DFT results

r2SCAN predicts that CeNi₂Sb₂ [P4/nmm] has a crystal density of 8.37 g/cm³.

r2SCAN gives Ca4SmO(BO3)3 [Cm] a G of 41.7 GPa, a modulus of elasticity in tension of 111 GPa, a Poisson ratio of 0.33, a crystal density of 3.69 g/cm³, a K of 107 GPa and a universal elastic anisotropy (AU) of 0.28.

r2SCAN gives Zr3CoIr2Al3 [P-62m] a Bader partial charge averaged over Zr sites of 1.63 e, a Bader partial charge averaged over Co sites of -3.12 e, a Bader partial charge averaged over Ir sites of -2.95 e and a Bader partial charge averaged over Al sites of 1.37 e.

r2SCAN+rVV10 gives Mg4MnTe4S [I-4] a computed minimum direct band gap of 2.60 eV and a computed Eg^SOC of 2.42 eV.

r2SCAN+U gives CaLaMnFeO6 [Pc] a 3d orbital population per Fe atom (occupied states) of 5.6, a barycentre of the filled part of the Fe 3d band referenced to the valence band edge Ev of -5.90 eV, a 2p orbital population per O atom (occupied states) of 5.0 and a barycentre of the filled part of the O 2p band referenced to the valence band edge Ev of -2.61 eV.

r2SCAN with spin–orbit coupling gives K₂LiAsS₄ [Fddd] a magnitude of the valence-band spin splitting of 0.00 meV, a valence-band spin-splitting constant of 0.00 eV Å, a conduction-electron spin splitting of 0.00 meV and a spin-splitting parameter α of the conduction band of 0.00 eV Å.

In experiments on Ca2B5O8(OH)2Cl (hilgardite, triclinic, P1), the refractive index is 1.636 (single crystal, at 589 nm). r2SCAN shifted to the HSE06 gap predicts that hilgardite-3A (Ca2B5O9Cl·H2O) [P1] has a static index of refraction (electronic only) of 1.64, a high-frequency dielectric constant of 2.69, a refractive index at a wavelength of 589 nm of 1.65, a Δn (long-wavelength limit) of 0.033, a birefringence at 589 nm of 0.034 and an Abbe's number of 74.

r2SCAN gives MgB₂O(OH)₆ [P4₂/n] a magnitude of CQ(B) of 0.354 MHz and a max. NQR freq. (B) of 0.200 MHz.

r2SCAN predicts that AuSc4Se2S [P2/m] has a CIELAB lightness of 73, a CIELAB red-green coordinate a* of -4, a b* coordinate in CIELAB colour space of 11 and a CIELAB chroma C* of 11.

r2SCAN predicts that CaPtAu₂Ga₄ [R3̄m] has an average QTAIM atomic volume of Ca of 13.9 Å3, an average QTAIM atomic volume of Pt of 23.1 Å3, an average QTAIM atomic volume of Au of 28.8 Å3 and an average QTAIM atomic volume of Ga of 15.7 Å3.

r2SCAN gives the 193Ir Mössbauer spectrum of TiIr₂Pt [P4/mmm] an Ir Mössbauer isomer shift with respect to iridium metal of 0.45 mm/s.

r2SCAN+rVV10 gives La₂GeI₂ [R3̄m] a me* of 0.48 mₑ.

r2SCAN predicts that Ni₃Pt [I4/mmm] has a volume dependence of the magnetic moment, ∂ln m/∂ln V of 0.73 and a K of 226 GPa.

r2SCAN gives Ba₂Pt₆GeSi [C2/m] a formation energy per atom of -0.82 eV atom⁻¹.

r2SCAN+rVV10 predicts that UHBr₆ [P1̄] has an E above hull of 8 meV/atom, a cohesive energy (E_coh) of 3.26 eV atom⁻¹, a crystal density of 4.87 g/cm³ and a formation enthalpy with spin-orbit coupling of -1.123 eV atom⁻¹.

r2SCAN predicts that MgNiIrSn [I4̄m2] has a CIELAB lightness of 77, a CIELAB red-green coordinate a* of 2, a b* coordinate in CIELAB colour space of 4 and a CIELAB chroma C* of 5.